DFT results

Compound  Symmetry  Case  Theory  Mean-field Curie temperature from energy mapping [K]  Weiss temperature θ from a fit to spin-configuration energies [K]  Spin-wave bandwidth (total-energy mapping method) [meV]  Magnon stiffness by total-energy mapping analysis [meV Å²]  observed
monoclinic MnNiO₆Tl₂  P2₁/c  transition: Curie  r²SCAN+U fit to orders  201  183  99  74  -
Cr2O3  Ia-3  transition: Curie  r²SCAN+U fit to orders  81  80  22  19  Cr2O3 (Al2O3 type, R-3c): Curie-Weiss temperature = -485 K